Simulation summary

We ran DFT-LDA on Cu2 Mg1 Se4 Sn1 (P-42m) and found that its mean atomic volume is 23.0 Å^3/atom. We ran r²SCAN on Cd2 S3 Zn1 (P63mc) (remark: without LO-TO splitting) and found that its top zone-centre optical mode is 334 1/cm.